Computed values

β-phase Si3N4(0001) with surface group densities of 6.0 nm⁻² (NH2) and 6.0 nm⁻² (NH), reaction N-H* + ZnEt2 → N-ZnEt* + C2H6 (first ligand exchange), periodic surface cell, 1.50 nm² / r2SCAN+rVV10 / Bader charge of the reacting N atom at the transition state -1.70 e / Bader charge of the reacting H atom at the transition state 0.38 e / Bader charge of the reacting Zn atom at the transition state 0.93 e / Bader charge of the reacting C atom at the transition state -0.36 e